First-principles data

PBEsol run on zinc blende boron nitride, hydrogen-on-nitrogen substitution (H_N), uncharged defect, hydrogen relaxed away from the ideal site (remark: from a small supercell, whose images affect the defect strongly) finished: interatomic distance between H and the closest of the boron atoms neighboring it or its unrelaxed position = 1.12 Å, H–B distance for the 2nd to 4th nearest B atoms among the neighbors of H and of its initial site = 1.94 Å